According to GGA-PBEsol, Ni substituting for Ir in Cr5Ir (P4/mmm) (1 in 4) has a near-Fermi-level density of states (DOS, window half-width ≈ 0.4 eV) of 1.088 states/eV per atom, a spin polarization near the Fermi level of 5.59 %, a net spin magnetic moment per cell of 3.035 Bohr magnetons and a largest local spin magnetic moment μ_spin of 0.455 Bohr magnetons. According to r2SCAN+rVV10, the (010) surface of SrCuMnTe3 (P21/m) (6.2 Å film) has a near-Fermi-level density of states (DOS, window half-width ≈ 0.2 eV) of 0.234 states/eV per atom, a spin polarization near the Fermi level of 94.27 % and a largest local spin magnetic moment μ_spin of 4.337 Bohr magnetons. At the TASK level, TaS₂H (R3m) shows a harmonic mean of the directional hole effective masses of 0.772 m₀. At the MACE-MPA-0+D3(BJ) (machine-learned potential) level, a neutral O vacancy (site 4 of 8) in Cd₃Ga₂HfO₈ (Cm) (28-atom cell, chemical potentials of the pure elements) shows a formation enthalpy of 2.82 eV. According to HSE, Sn₃As₂S₆(101̄1) (P3̄) (13.2-Å-thick slab) has a surface energy σ of 0.00 J/m^2. According to GGA-PBEsol, Sb incorporated on the Pd sublattice in TiPd₂ (I4/mmm) (1 out of 18) has a near-Fermi-level density of states (DOS, window half-width ≈ 0.4 eV) of 0.560 states/eV per atom. At the MACE-MPA-0 (machine-learned potential) level, a neutral O vacancy in CsBiO₂ (C2/c) (32-atom cell, chemical potentials of the pure elements) shows a formation enthalpy of 3.06 eV. According to GGA-PBEsol, a neutral La vacancy (next to 10 Pt and 8 Zn) in La₂Pt₅Zn₅ (Pmmm) (24-atom cell, chemical potentials of the pure elements) has a formation enthalpy of 4.80 eV. At the r2SCAN+rVV10 level, a neutral Fe-on-Co antisite defect in FeCo₂S₄ (I4₁/amd) (simulation box of 28 atoms) shows a near-Fermi-level density of states (DOS, window half-width ≈ 0.4 eV) of 0.755 states/eV per atom. At the GGA-PBEsol level, In₂GaN₃ (P31m) shows a photon energy at which the absorption coefficient reaches 10 μm⁻¹ of 1.962 eV, a R(589 nm) of 22.85 %, a RI at 589 nm of 2.701, a k at 589 nm of 0.553 and a RI at 193 nm of 2.167. At the GGA-PBEsol level, W incorporated on the Ti sublattice in TiRhAs (P31m) (1 out of 9) shows a near-Fermi-level density of states (DOS, window half-width ≈ 0.4 eV) of 0.669 states/eV per atom. According to GGA-PBEsol, TmMn₂Ge₂(100) (I4/mmm) (3.9-Å-thick slab) has an avg. NN distance rNN of 2.498 Å, a slab thickness between the outermost nuclei of 2.591 Å and a min. internuclear distance of 2.386 Å. According to HSE, LiNbFeSn (F4̄3m) has a calculated minimum direct band gap of 1.772 eV. According to HSE, Ag₂GeTe₃(010) (Cmc2₁) (3.8-Å-thick slab) has a calculated band gap of 1.88 eV. When bulk Ag2GeTe3 (phase not stated) is measured, the band gap is 0.25 eV (thermal gap, transport). According to PBEsol+SOC, the (10-10) surface of CrIr2 (P-62m) (6.2 Å film) has a total magnetic moment per atom of 0.42 μB per atom. According to GGA-PBEsol, Pd₂Te₃(101̄1) (R3̄c) (5.8-Å-thick slab) has an avg. NN distance rNN of 2.612 Å, a slab thickness between the outermost nuclei of 4.034 Å and a min. internuclear distance of 2.578 Å. According to HSE, SiGe7N16 (R-3) has a mass per unit volume of 6.376 g cm⁻³, an avg. NN distance rNN of 1.622 Å, an a-axis lattice constant of 6.542 Å, a unit-cell edge length c of 16.03 Å, a mean nearest-neighbour (NN) distance of silicon for a coordination number of 6 of 1.921 Å and a mean nearest-neighbour (NN) distance of germanium for a coordination number of 6 of 1.996 Å. According to r²SCAN, Fe16IrAu (C2/m) has a total magnetic moment per atom of 2.43 μB per atom. According to HISS, CoAl₆Ge₂(101̄0) (P6̄2m) (23.0-Å-thick slab) has a calculated band gap of 0.00 eV. According to GGA-PBEsol, Hg₂ZnSe₃(112̄0) (P3m1) (10.5-Å-thick slab) has an IP of 5.39 eV. According to GGA-PBEsol, a neutral O interstitial in Hg10SSeTe8 (P1) (40-atom cell, from the pure elements) has a formation enthalpy of -0.49 eV. At the HSE12 level, Pd₅Sn(010) (C2/m) (8.0-Å-thick slab) shows a work function Φ of 4.84 eV. According to GGA-PBEsol, RaCd₂P₂ (P3̄m1) has a mean atomic volume of 25.7 Å3/atom. At the PET-OMat-S (machine-learned potential) level, ordered LiBa₀.₅Sr₀.₅Bi(112̄0) (P3̄m1) (7.4-Å-thick slab) shows a surface energy σ of 0.51 J/m^2.